HSE06 run on amorphous As27Ge7Te66 (remark: a learned potential made the glass) finished: calculated Eg excluding tail states = 1.31 eV
r2SCAN+rVV10 run on a-GeTeSe (atomic ratio Ge:Te:Se = 27:38:35) (remark: a learned potential made the glass) finished: ρ = 4.876 g cm⁻³, elastic modulus (E) = 18.6 GPa, mean coordination number ⟨r⟩ = 2.56, mean bond distance = 2.526 Å, energy of formation ΔEf = -0.0644 eV atom⁻¹
r2SCAN run on a-GeAsTeSe (atomic ratio Ge:As:Te:Se = 37:6:20:37) (remark: a learned potential made the glass) finished: static relative permittivity = 16.8
r2SCAN run on a-Si–K–P–O (18.9 at.% Si, 11.3 at.% K, 7.5 at.% P and 62.3 at.% O) (remark: a learned potential made the glass) finished: static relative permittivity = 5.45
r2SCAN with HSE06's shift run on a-SiAsSe (atomic ratio Si:As:Se = 45:6:49) (remark: a learned potential made the glass) finished: refractive index at a wavelength of 1550 nm = 2.492
r2SCAN+rVV10 run on amorphous Si12Te50S38 (remark: a learned potential made the glass) finished: ρ = 4.156 g cm⁻³, elastic modulus (E) = 17.0 GPa, mean coordination number ⟨r⟩ = 2.39, mean bond distance = 2.467 Å, energy of formation ΔEf = -0.151 eV atom⁻¹
r2SCAN with HSE06's shift run on a-GeSbSe (atomic ratio Ge:Sb:Se = 20:14:66) (remark: a learned potential made the glass; this method failed a lab check: Tauc gap, between like materials) finished: calculated Tauc bandgap Eg = 1.68 eV
r2SCAN run on amorphous Al50Si18Y18Ta14 oxide (remark: a learned potential made the glass) finished: per-atom formation energy = -3.183 eV atom⁻¹
r2SCAN+rVV10 run on amorphous Si35C32N25H8 at 2.768 g/cm³ (remark: a learned potential made the glass) finished: elastic modulus (E) = 246 GPa, mean coordination number ⟨r⟩ = 3.55, mean bond distance = 1.771 Å, energy of formation ΔEf = -0.271 eV atom⁻¹, pressure (−Tr(σ)/3) = -0.24 GPa
r2SCAN with HSE06's shift run on a-Si–B–Na–O (23.3 at.% Si, 8.6 at.% B, 5.6 at.% Na and 62.4 at.% O) (remark: a learned potential made the glass) finished: calculated Tauc bandgap Eg = 7.22 eV, refractive index at a wavelength of 633 nm = 1.475
r2SCAN with HSE06's shift run on a-GeSbSeS (atomic ratio Ge:Sb:Se:S = 7:33:10:50) (remark: a learned potential made the glass; this method failed a lab check: Tauc gap, between like materials) finished: calculated Tauc bandgap Eg = 1.78 eV
r2SCAN with HSE06's shift run on a-GeTeSe (atomic ratio Ge:Te:Se = 21:50:29) (remark: a learned potential made the glass; this method failed a lab check: Tauc gap, between like materials) finished: calculated Tauc bandgap Eg = 0.829 eV
r2SCAN+rVV10 run on a-AsTeSe (atomic ratio As:Te:Se = 15:59:26) (remark: a learned potential made the glass) finished: ρ = 5.273 g cm⁻³, elastic modulus (E) = 17.9 GPa, mean coordination number ⟨r⟩ = 2.29, mean bond distance = 2.658 Å, energy of formation ΔEf = 0.0794 eV atom⁻¹
r2SCAN with HSE06's shift run on amorphous Hf43La29Al28 oxynitride with 44% N (remark: a learned potential made the glass) finished: calculated Tauc bandgap Eg = 3.68 eV, refractive index at a wavelength of 633 nm = 2.240
r2SCAN with HSE06's shift run on a-Hf–Ta–O (21.9 at.% Hf, 9.8 at.% Ta and 68.3 at.% O) (remark: a learned potential made the glass) finished: calculated Tauc bandgap Eg = 5.01 eV, refractive index at a wavelength of 633 nm = 2.122
a learned potential run on a-GaAs₄S₅ finished: ρ = 3.394 g cm⁻³, atomic density (N) = 38.58 atoms/nm³, average coordination = 2.646